compound; symmetry; case; functional; electron effective mass [electron masses]
BiSbSeTe2; No. 160; nanosheet, 2 ML; rev-vdW-DF2; 0.09
AgCuAl2Se4 (silver copper aluminum selenide); No. 121; -; r2SCAN+D3(BJ); 0.16